{"compound": "GaPt₂Ti₂Sb", "space_group": "I-42d", "method": "DFT-r2SCAN", "gap slope with pressure [meV/GPa]": 5.7, "calculated gap slope with log volume [eV]": -0.87, "calculated least direct gap slope with log volume [eV]": -0.87, "hydrostatic bulk modulus [GPa]": 152}
{"compound": "NbScO₄", "space_group": "C2/m", "method": "DFT-r2SCAN", "gap slope with pressure [meV/GPa]": 8.4, "calculated gap slope with log volume [eV]": -1.39, "hydrostatic bulk modulus [GPa]": 166}
{"compound": "WAg₂O₄", "space_group": "Pnnm", "method": "DFT-r2SCAN", "gap slope with pressure [meV/GPa]": -159, "calculated gap slope with log volume [eV]": 8.62, "calculated least direct gap slope with log volume [eV]": 8.15, "hydrostatic bulk modulus [GPa]": 54.3}
{"compound": "CdMgTe₂", "space_group": "Pmc2₁", "method": "r2SCAN+rVV10", "gap slope with pressure [meV/GPa]": 88.3, "calculated gap slope with log volume [eV]": -3.56, "calculated least direct gap slope with log volume [eV]": -3.56, "hydrostatic bulk modulus [GPa]": 40.3}